Computed values

the reaction SiHF3* → SiHF2* + F* on Ru(0001) by RPBE//rev-vdW-DF2 (remark: the path may rise further; it probably has a faster way to split; only an estimate, as no saddle converged) -> energy of the transition state relative to the gas-phase reactant 1.33 eV
clean amorphous InGaZnO4, C atom (in C9H17N2Zr; bonded to 3 H and N; one of 4 alike) of reacted ZrCp(NMe2)3 (split into C9H17N2Zr (on O and Zn) and C2H6N (on Ga)), coverage 0.86 × 10¹⁴ cm⁻² by r2SCAN ΔSCF on r2SCAN+rVV10 geometries (remark: not checked against measurements; one small patch, and a learned potential made the glass; other products may be lower) -> core-level C 1s binding-energy shift (relative to C bonded to 3 H and N in gaseous ZrCp(NMe2)3) 0.64 eV, initial-state part of the C 1s shift (relative to C bonded to 3 H and N in gaseous ZrCp(NMe2)3) 1.85 eV, final-state (screening) part of the C 1s shift (relative to C bonded to 3 H and N in gaseous ZrCp(NMe2)3) -1.21 eV
clean molybdenum (110) surface, reaction MoOCl4 → MoCl4* + O* at a full inhibitor layer of aniline (bound by aniline → C6H6N* + ½ H2; 2.6 per nm²), 1.54 nm² surface unit cell, gas-phase pressure of 10 Pa by transition-state theory on r2SCAN+rVV10 (remark: not checked against measurements; each molecule is taken to wait as the bound ion; from a constrained structure, not a true saddle; the adsorbed precursor is ionized, so this holds only at about one per cell; with estimated vibrations) -> Arrhenius activation energy of the reaction from the adsorbed state (400 °C) 1.43 eV, log10 of the prefactor of the reaction from the adsorbed state in s⁻¹ (400 °C) 12.2, log10 of the rate constant of the reaction from the adsorbed state in s⁻¹ (400 °C) 1.5, log10 of the forward rate per site in s⁻¹, ignoring the reverse reaction (400 °C) 1.5
cubic RuSi (No. 221), F bound to the Ru vacancy, F coordination: 3 Si + 1 Ru by r2SCAN meta-GGA (remark: rough, from a coarse k-mesh) -> relaxation volume 2.0 Å³
gaseous HfCp, name: (cyclopentadienyl)hafnium by ωB97M-V//ωB97X-D3(BJ) -> ground-state spin multiplicity 2
ZrO2(-111) (monoclinic, clean surface), F atom (bonded to 2 Zr of the surface) of reacted XeF2 (split into Xe (on Zr) and 2 × F (on Zr)), coverage 0.75 × 10¹⁴ cm⁻² by r2SCAN ΔSCF on r2SCAN+rVV10 geometries (remark: not checked against measurements; other products may be lower) -> core-level F 1s binding-energy shift (relative to F bonded to Xe in gaseous XeF2) -1.45 eV, initial-state part of the F 1s shift (relative to F bonded to Xe in gaseous XeF2) -0.29 eV, final-state (screening) part of the F 1s shift (relative to F bonded to Xe in gaseous XeF2) -1.16 eV
a-SiO2 with an OH site density of 4.1 sites/nm², reaction O-H* + Hf(OtBu)4 → O-Hf(OtBu)3* + tBuOH (Hf(OtBu)4 = tetrakis(tert-butoxo)hafnium) at a full inhibitor layer of acetic acid (bound by AcOH + OH* → C2H3O2* + H2O; 3.4 per nm²), less one molecule per cell,, in-plane cell area 1.45 nm² by r2SCAN+rVV10 (remark: not checked against measurements; an unconfirmed saddle; one patch of a glass that a learned potential made; the slab has a lower form) -> transition-state energy (relative to the separated reactants) -0.86 eV, activation barrier (from the adsorbed state) 0.27 eV
Pt (Fm-3m), free-standing 0.64 nm diameter [110] nanowire, 6 atoms per repeat, 300 K, current along the wire by DFT (PBEsol) (remark: not checked against measurements) -> ballistic conductance 7.07 G₀, ballistic conductance per cross-sectional area 1.68 ×10¹⁵ S/m², ratio to the bulk's ballistic conductance per area 0.788, ratio to the bulk's conductivity (at the same constant relaxation time) 0.651, share of the ballistic conductance in the majority spin channel 50 %
a free-standing (110) film of 7 cation layers cut from rock salt (Fm-3m) ZnO, bare by r2SCAN+rVV10 (remark: not checked against measurements; it may have no barrier to the lower form; only metastable) -> surface stress along the cell's 3.01 Å edge (positive if tensile) -2.39 N/m, surface stress perpendicular to the cell's 3.01 Å edge (positive if tensile) 6.94 N/m, magnitude of the shear surface stress along the cell's 3.01 Å edge 0.01 N/m
two CsCl-type RuSi(110) crystals separated by 7 atomic planes of rock-salt TaN(111) with Ta termination, bottom-up layer order, 8:11:8 surface meshes in the common cell, largest strain 3.6%, in-plane misorientation of close-packed rows 8° between layers 1 and 2 and 8° between layers 2 and 3 by LAK + Landauer transport (remark: the same calculation in r2SCAN missed its lab check on sharp joins of pure metals; an idealized interface) -> specific resistance 6.55 fΩ m², mean electron reflection probability 72.3 %, Landauer conductance per area 0.1104 ×10¹⁵ S/m²
NiSi (Pnma), free-standing 1.84 nm thick (010) film, 11 atomic layers, with 3.5 H atoms/nm² adsorbed in an ordered layer on the top face, 300 K, current along [001] by RPBE on rescaled r2SCAN geometries (remark: not checked against measurements) -> ballistic conductance per width 8.31 G₀/nm, ballistic conductance per cross-sectional area 0.345 ×10¹⁵ S/m², ratio to the bulk's ballistic conductance per area 0.705, ratio to the bulk's conductivity (at the same constant relaxation time) 0.396, ratio to the clean film's ballistic conductance (along the same crystal direction) 0.821
amorphous InGaZnO_x (In/Ga/Zn molar ratio 2/1/1), O atom (bonded to 2 In and 2 Zn at 1.94 to 2.20 Å), quenched sample no. 6, free of defects by HSE06 on r2SCAN geometries (remark: such values missed their lab check; a learned potential made the glass) -> quadrupole coupling C_Q of ¹⁷O -0.94 MHz
Si-doped monoclinic Hf0.5Zr0.5O2 (P21/c) with 6.25% of cation sites substituted, polar-phase (111) in-plane lattice, ε∥ = +3%, this phase in its lowest-energy epitaxial orientation, single quasirandom Hf15Zr15Si2O64 supercell by r2SCAN meta-GGA (remark: not checked against measurements) -> shortest edge of the pseudocubic cell 5.001 Å, middle edge of the pseudocubic cell 5.215 Å, longest edge of the pseudocubic cell 5.281 Å
BH3 adsorbed on Cl-precovered Rh(111) with 4.0 Cl atoms per nm², slab cell with a surface area of 1.01 nm² by rev-vdW-DF2 (remark: this method missed its lab check on clean surfaces) -> adsorption energy (negative if bound) -2.39 eV, change in adsorption energy from the clean surface (positive if weaker) 0.30 eV
loss of one N atom from adsorbed HCN to the Cu(111) surface, leaving CH* and N* by optB88-vdW//rev-vdW-DF2 (remark: the same calculation in rev-vdW-DF2 missed its lab check) -> activation barrier from the adsorbed reactant 2.40 eV, energy of the transition state relative to the gas-phase reactant 2.03 eV
the aqueous cleavage of the Si-C bond of Si(OH)3-CH3 (a cluster model of a low-k organosilicate) by OH⁻ with N(CH3)4⁺, 3 further explicit waters, etchant at 1 mol/L, its parts already together, associative path by B3LYP-D4/C-PCM (remark: this method missed its lab check; B3LYP-D4 and ωB97M-V disagree, so the saddle may be misplaced) -> Gibbs energy rise at 25 °C (between the two points that set ωB97M-V's barrier) 158.9 kJ/mol
homogeneous gas-phase protolytic reaction between SiH(CH3)3 and HCl producing SiHCl(CH3)2 and CH4 by transition-state theory with Eckart tunneling on PW6B95-D3(BJ)//ωB97X-D3(BJ) (remark: the same calculation in ωB97M-V missed its lab check on rates) -> log10 of the rate constant in cm³ molecule⁻¹ s⁻¹ (100 °C, high-pressure limit) -33.3, log10 of the rate constant in cm³ molecule⁻¹ s⁻¹ (200 °C, high-pressure limit) -29.0, log10 of the rate constant in cm³ molecule⁻¹ s⁻¹ (300 °C, high-pressure limit) -26.2, log10 of the rate constant in cm³ molecule⁻¹ s⁻¹ (400 °C, high-pressure limit) -24.2
Σ7 (321)[-111] symmetric tilt grain boundary in diamond-cubic Si by HSE06 hybrid DFT (remark: not checked against measurements) -> work of separation 2.64 J/m²
the gas-phase dissociation AlF3(NCMe)⁺ → AlF2(NCMe)⁺ + F, NCMe: acetonitrile by ωB97M-V//ωB97X-D3(BJ) (remark: not checked against measurements; unsure, as CCSD(T) disagrees) -> dissociation energy at 0 K 0.89 eV
N on O's site in amorphous In-Ga-Zn oxide (In:Ga:Zn = 4:1:1), at an O site originally bonded to Ga at 1.85 Å, Ga at 1.87 Å, In at 2.13 Å, Fermi level at the conduction band minimum, against ½N2 and ½O2 by HISS (remark: a learned potential made the glass; not checked against measurements, and a related check on crystals missed; one site in one model) -> formation energy (charge +1) 6.28 eV, formation energy (charge -1) 4.20 eV
clean In2O3(111) slab with the bixbyite structure, ligand transfer O* + BF3 → O-BF2* + F*, which hands F to a top In atom (originally bonded to 5 O), 1.78 nm² slab cell by r2SCAN+rVV10 (remark: not checked against measurements) -> adsorption energy before reaction (negative if bound) -1.99 eV
polar Pca2₁ Hf0.5Zr0.5O2 containing Mg on 6.25% of cation sites together with compensating O-site vacancies on 3.12% of O sites, cell relaxed to zero stress, single Hf15Zr15Mg2O62 SQS, lowest-energy polarization inversion path found with no imposed uniformity, 32 f.u. by HSE06 on r2SCAN+rVV10 geometries -> calculated band gap (at the transition state) 5.59 eV
rutile TiO2/GeO2 (001) superlattice, 5/1 cation-plane sequence, zero-stress C2/m structure, ideal rutile axis convention, a ≤ b by PBEsol on r2SCAN+rVV10 geometries (remark: not checked against measurements) -> mean Born effective charge of O along a -2.91 e, mean Born effective charge of O along b -2.91 e, mean Born effective charge of O along c -3.48 e
a 5-layer stack of WSe2 in AbA BaB AcA BaB AbA stacking, sites lettered from the bottom, anions in capitals by r2SCAN+rVV10 -> lattice constant (fixed at the lone layer's) 3.303 Å